## reaction Co(tmeda)Cl2* → Co(tmeda)Cl* + Cl* on Co(0001), tmeda: tetramethylethylenediamine
harmonic transition-state theory on rev-vdW-DF2 results
remark: this method missed its lab check on barriers; a pose with a barely broken bond is lower; the path may not begin at the reactant's pose; it probably has a faster way to split; no saddle was found on the path; further bonds break past the saddle
log10 of the backward rate constant in s⁻¹ (300 °C, per site at unit coverages): 11.9

## diamond (Fd-3m) with Bi on 1.56% of the C sites (2.8×10²¹ cm⁻³), periodic array of neutral dopants, at the undoped r2SCAN lattice, no spin-orbit coupling
r²SCAN results
remark: not checked against measurements; its carriers are neither clearly free nor bound
shift on doping of the lowest level into which the conduction band edge splits: -0.266 eV
spectral weight of the lowest level into which the conduction band edge splits: 40 %
shift on doping of the second-lowest level into which the conduction band edge splits: -0.158 eV
spectral weight of the second-lowest level into which the conduction band edge splits: 46 %

## Mg,Mo-codoped polar orthorhombic HfO2 (Pca2₁) with 3.12% Mg and 3.12% Mo on the cation sites, stress-free, one quasi-random Hf30MgMoO64 cell, lowest unconstrained path found for polarization reversal in 32 formula units
r²SCAN results
remark: not checked against measurements
switching barrier: 52.2 meV per formula unit

## cubic Mo3Si in Pm-3n, #223, Sb interstitial migration
r²SCAN results
Bader charge of Sb (in the lowest state): -0.57 e
magnetic moment of Sb (in the lowest state): 0 μB
relaxation volume (in the lowest state): 28.4 Å³
shortest Sb-Mo distance (in the lowest state): 2.77 Å

## ZrCl4 on clean Nb(110), coverage 0.81 per nm², intact
vdW-DF2 results
remark: partly dissociated, with a bond stretched by over 18%
shortest bond from adsorbate Zr to surface Nb: 2.61 Å

## a-In-Ga-O (cation ratio In:Ga = 1:1), O atom (neighbours Ga at 1.96 Å (which has 5 O), In at 2.17 Å (5 O), In at 2.19 Å (5 O), In at 2.37 Å (6 O); 2.93 Å from the defect) at interstitial H (charge -1; as H on metal; nearest metals In at 1.7 Å, Ga at 2.7 Å, In at 2.8 Å, Ga at 2.8 Å and Ga at 3.4 Å)
HSE06 on r²SCAN geometries results
remark: such values missed their lab check; a learned potential made the glass; usually not the lowest form at this charge
quadrupole coupling C_Q of ¹⁷O: 3.67 MHz
field-gradient asymmetry η: 0.58

## Si-O bond hydrolysis of Si(OH)2F-OH with H3PO4 assistance in aqueous medium, 3 further explicit waters, etchant at 1 mol/L, associative path
PBE0-D3(BJ)/SMD//B3LYP-D4 results
remark: this method missed its lab check
Gibbs energy of the fourth transition state relative to the separated reactants (Si-O breaks, 25 °C): 51.7 kJ/mol
Gibbs energy of the product complex relative to the separated reactants (25 °C): 8.8 kJ/mol

## cubic AlAs8Ga7 in F-43m, #216, Ge-for-Ga substitution (Ge_{Ga}), an ordered alloy, on the 4a site with 4 As neighbours at a mean 2.46 Å
HSE06 results
remark: this method missed its lab check
highest stable charge: 1 e
lowest stable charge: 0.00 e

## the reaction CHC(O)CC(O)O* + O* → CC(O)CC(O)O* + OH* on Ir(100)
harmonic transition-state theory on r²SCAN+rVV10//rev-vdW-DF2 results
remark: the same calculation in rev-vdW-DF2 missed its lab check on barriers
log10 of the backward rate constant in s⁻¹ (300 °C, per site at unit coverages): 8.5

## In interstitial in a-Zn2SiO4, charge +3, mean over cells
r²SCAN results
remark: a learned potential made the glass
Bader charge of In (at the start of migration): 2.05 e
net spin moment (at the start of migration): 0.0 μB
distance from In to its nearest atom (at the start of migration): 2.05 Å
strain energy of the glass (at the start of migration): 5.43 eV

## shorted ZnO thin-film capacitor (wurtzite structure, (0001) orientation) with WN(0001) electrodes terminated by nitrogen, 8 cation planes thick, NiAs-type WN strained to fit the film, abrupt single-domain model
r²SCAN+rVV10 results
remark: not checked against measurements; an electrode reconstructed; a band edge is near the Fermi level in r2SCAN+rVV10, so carriers may spill into the film
out-of-plane electric field in the film (negative if it opposes the polarization): 1.9 MV/cm

## amorphous Ga-Zn oxide (Ga:Zn = 5:1), O atom (neighbours Ga at 1.84 Å (which has 4 O), Ga at 1.89 Å (4 O), Ga at 1.92 Å (4 O); 2.33 Å from the defect) at an O vacancy (charge +2; the missing O was bonded to 3 Ga; nearest metals Ga at 1.9 Å, Ga at 2.2 Å, Ga at 2.3 Å, Ga at 3.0 Å and Ga at 3.5 Å), 1 eV broadening, energy scale calibrated to ZnO's measured peak
r²SCAN with a full core hole results
remark: not checked against measurements; a learned potential made the glass
peak cross-section of the O K-edge absorption (1st of 2 peaks): 1.30 Mb
peak cross-section of the O K-edge absorption (2nd of 2 peaks): 0.93 Mb

## amorphous 3:2:1 indium-gallium-zinc oxide, In atom (bonded to 6 O; 3.42 Å from the defect) at interstitial H (charge +1; as a hydroxyl; nearest metals Ga at 2.4 Å, In at 2.5 Å, In at 2.8 Å, In at 2.9 Å and In at 3.0 Å)
r²SCAN results
remark: such values missed their lab check, which had only other elements; a learned potential made the glass
quadrupole coupling C_Q of ¹¹⁵In: 186 MHz
field-gradient asymmetry η: 0.79

## a-Ga-Zn-O (cation ratio Ga:Zn = 2:1), Ga atom (bonded to 4 O; 2.43 Å from the defect) at interstitial H (charge -1; as a hydroxyl; nearest metals Ga at 2.4 Å, Zn at 2.5 Å, Zn at 2.6 Å, Zn at 2.6 Å and Ga at 2.7 Å)
LAK on r²SCAN geometries results
remark: such values missed their lab check; a learned potential made the glass; metals trap two of the electrons; includes a lasting rearrangement of the glass
quadrupole coupling C_Q of ⁷¹Ga: 12.2 MHz

## polar Pca2₁ ZrO2 containing La on 6.25% of cation sites together with compensating O-site vacancies on 1.56% of O sites, (111) film at +2% biaxial strain, one quasi-random Zr30La2O63 cell, uniform polarization reversal with oxygen crossing the cation planes, through Pbcm
r²SCAN+rVV10 results
remark: this method missed its lab check; real films switch at far lower fields
intrinsic coercive field from the path's steepest slope (forward): 16.0 MV/cm
intrinsic coercive field from the path's steepest slope (backward): 14.4 MV/cm

## reaction W(CH3)* → W* + CH3* on Si-terminated tetragonal WSi2(112) precovered with 4.8 CH per nm², 1.24 nm² cell
optB88-vdW//rev-vdW-DF2 results
remark: the same calculation in rev-vdW-DF2 missed its lab check on clean surfaces' barriers; the layer rearranges into a higher form than its reference, and a lower one may exist; the surface itself rearranges; only an estimate, as no saddle converged
reverse activation barrier from the separately adsorbed products: 1.44 eV

## Hf at the coincidence interface of Ru(0001) with Al-terminated α-Al2O3(0001), most stable site, one solute atom per 0.76 nm², matched at 3:1 surface cells, rotated by 30°, Al2O3 strained by -1.6% and -1.6%
r²SCAN results
remark: an idealized interface, with no sites tried inside the Al2O3; a lower structure may exist; a lower, rearranged form isn't counted
shortest Hf-Ru distance from the solute: 2.66 Å
Bader charge of the Hf solute: 1.65 e
Voronoi volume of the Hf solute: 14.4 Å³

## hafnon (HfO4Si), F-F pair (F_{O}–F_{O}), charge +1, spin 1/2, about C2 symmetry, nucleus: F with 1 Si at 1.79 Å and 2 Hf at 2.22 to 2.35 Å, part of the defect, 1.79 Å from the atom with the most spin, mean of 2 alike
HSE06 results
remark: this charge is never the stable one; in a test radical the isotropic part was over 25% off the all-electron value
isotropic ¹⁹F hyperfine coupling a: 928 MHz
axial ¹⁹F hyperfine coupling b (A∥ = a + 2b): 150 MHz

## rhombohedral GaInO4Zn in R3m, #160, oxygen monovacancy (V_O), ordered model, (1 Ga + 3 In)-coordinated O site, neutral, 1e20 defects/cm³
PBEsol (partly with r²SCAN force constants) + T-matrix and Boltzmann transport results
remark: the same calculation in r2SCAN missed its lab check; the real, disordered material conducts heat much less well; a lower structure may have been missed; this charge state may not be the stable one
mean phonon-defect scattering rate (0.5 THz): 0.13 ns⁻¹
mean phonon-defect scattering rate (1 THz): 2.4 ns⁻¹
mean phonon-defect scattering rate (1.5 THz): 17 ns⁻¹

## gas-phase dissociative electron attachment e⁻ + AlCl(NMe2)2 → Al(NMe2)2 + Cl⁻
CCSD(T)//ωB97X-D3(BJ) results
remark: not checked against measurements
thermochemical threshold energy at 0 K: 1.72 eV

## Si, As-F pair (As_{Si}–F_{i}), net spin 0 μB at charge +2 and 1 μB at charge +1
HSE06 + one-dimensional multiphonon theory results
remark: one charge is never the lowest (negative U); the pair isn't bound at some charges; such values missed their lab check badly, and real capture can be far faster
direct multiphonon capture cross-section at 300 K (hole capture at charge +1): 7.6e-19 cm²
direct multiphonon capture cross-section at 150 K (hole capture at charge +1): 2.5e-20 cm²
direct multiphonon capture cross-section at 450 K (hole capture at charge +1): 3.5e-18 cm²
direct multiphonon capture coefficient at 300 K (hole capture at charge +1): 1.2e-11 cm³/s
activation energy of the capture cross-section near 300 K (hole capture at charge +1): 0.11 eV

## cubic AlSc in Pm-3m, #221, freestanding NW (wire axis ∥ [110], D = 0.64 nm), 8 atoms per repeat, as Al4Sc4
r²SCAN results
remark: not checked against measurements; magnetic here, unlike the bulk, perhaps spuriously
excess energy over the bulk crystal (0 K): 1.211 eV/atom
excess energy per nominal surface area (0 K): 1.62 J/m²

## CH2CH(CH2)N on the Al-terminated (100) surface of NiAl
rev-vdW-DF2 results
shortest bond from adsorbate C to surface Al: 2.01 Å
shortest bond from adsorbate N to surface Al: 1.86 Å
longest C-H bond length within the adsorbate: 1.11 Å
C-C bond length within the adsorbate: 1.53 Å
C-N bond length within the adsorbate: 1.48 Å

## amorphous 2:1:3 indium-gallium-zinc oxide, Zn atom (bonded to 3 O and 1 H; to 4 O without the defect; 1.84 Å from the defect) at an O vacancy holding one H (charge -1; as H on metal; the missing O was bonded to 2 In and 2 Zn; nearest metals Zn at 1.7 Å, In at 1.8 Å, Zn at 2.0 Å, In at 2.4 Å and In at 3.5 Å)
r²SCAN results
remark: such values missed their lab check; a learned potential made the glass; it may ionize in a larger cell; metals trap two of the electrons, and in HSE06 such forms are almost never as stable as charge +1
quadrupole coupling C_Q of ⁶⁷Zn: 34.3 MHz
field-gradient asymmetry η: 0.76

## BN in F-43m, S on N's site next to a vacancy of B, charge -1, spin 1/2, about C3v symmetry, nucleus: B with 4 N at 1.51 to 1.60 Å, 3.52 Å from the atom with the most spin, mean of 3 alike
PBEsol on HSE06 geometries results
isotropic ¹¹B hyperfine coupling a: 0.99 MHz
axial ¹¹B hyperfine coupling b (A∥ = a + 2b): 1.41 MHz
quadrupole coupling eQVzz/h of ¹¹B: -0.75 MHz
net spin on the atom (in its Voronoi cell): 0.009 electrons

## bond-breaking step CH3OH* → CH2OH* + hydrogen adatom on ruthenium (0001) with a preadsorbed C2H5 density of 5.9 nm⁻², 1.02 nm² cell
r²SCAN+rVV10//rev-vdW-DF2 results
remark: the same calculation in rev-vdW-DF2 missed its lab check on clean surfaces' barriers; the barrier may be too high, as the path starts above the reactants' lowest state
activation barrier from the adsorbed reactant: 1.17 eV
reverse activation barrier from the separately adsorbed products: 1.07 eV
energy of the transition state relative to the gas-phase reactant: 0.77 eV

## the gas-phase abstraction Mo((CH3)3CN)2Cl2 + H → Mo((CH3)3CN)2Cl + HCl
transition-state theory with Eckart tunneling on ωB97M-V//ωB97X-D3(BJ) results
remark: not checked against measurements; overstated, as the saddle lies below the reactants
log10 of the reaction probability per collision (100 °C, high-pressure limit): -1.0
log10 of the reaction probability per collision (200 °C, high-pressure limit): -1.3
log10 of the reaction probability per collision (300 °C, high-pressure limit): -1.5
log10 of the reaction probability per collision (400 °C, high-pressure limit): -1.6

## a-In-Zn-O (cation ratio In:Zn = 1:5), O atom (bonded to 1 In and 3 Zn; 3.89 Å from the defect) at interstitial H (charge -1; as a hydroxyl; nearest metals Zn at 2.5 Å, Zn at 2.6 Å, Zn at 2.6 Å, Zn at 2.7 Å and In at 2.7 Å)
HSE06 on r²SCAN geometries results
remark: such values missed their lab check; a learned potential made the glass; it may ionize in a larger cell; metals trap two of the electrons, and in HSE06 such forms are almost never as stable as charge +1; includes a lasting rearrangement of the glass
quadrupole coupling C_Q of ¹⁷O: -2.81 MHz

## Ti-doped 4H-SiC (P6₃mc, 1.3×10²¹ cm⁻³, 2.78% of C sites substituted), periodic array of neutral dopants, site beside 4 Si (quasi-cubic), at the undoped r2SCAN lattice, site symmetry m, no spin-orbit coupling
LAK on r²SCAN geometries results
remark: not checked against measurements
theoretical mean energy of the lowest impurity band in the gap (above the valence band edge): 1.10 eV
theoretical bottom of the lowest impurity band in the gap (above the valence band edge): 0.99 eV
theoretical top of the lowest impurity band in the gap (above the valence band edge): 1.20 eV
filling of the lowest impurity band in the gap: 100 %
share on Ti of the lowest impurity band in the gap: 45 %
share on Ti's neighbors of the lowest impurity band in the gap: 26 %

## TaAs in I41md, free-standing 0.59 nm thick (001) film, 4 atomic layers, unlike faces with the top one Ta-terminated, with 8.4 N atoms/nm² adsorbed in an ordered layer on the top face
PBEsol + non-self-consistent spin-orbit coupling on rescaled r²SCAN geometries results
density of states at the Fermi level (per atom of the conductor): 1.12 states/(eV atom)

## amorphous 1:4:1 indium-gallium-zinc oxide, O atom (bonded to 1 In and 2 Ga; 3.15 Å from the defect) at an O vacancy holding two H (charge +2; as one H on metal and a hydroxyl; the missing O was bonded to 2 Ga and 1 Zn; nearest metals Ga at 1.8 Å, Ga at 1.9 Å, Zn at 2.6 Å, Ga at 2.9 Å and Ga at 3.7 Å)
LAK on r²SCAN geometries results
remark: such values missed their lab check; a learned potential made the glass
quadrupole coupling C_Q of ¹⁷O: 3.90 MHz

## amorphous 3:1:1 indium-gallium-zinc oxide, O atom (bonded to 2 In and 2 Zn; 2.36 Å from the defect) at an O vacancy with one H 2.7 Å away (charge -1; as H on metal; the missing O was bonded to 4 In; the metals nearest to the vacant site are In at 1.9 Å, In at 2.3 Å, In at 2.6 Å, In at 2.7 Å and In at 2.8 Å)
HSE06 on r²SCAN geometries results
remark: such values missed their lab check; a learned potential made the glass; it may ionize in a larger cell; metals trap two of the electrons, and in HSE06 such forms are almost never as stable as charge +1; the sign means little, as η is near 1
quadrupole coupling C_Q of ¹⁷O: 2.12 MHz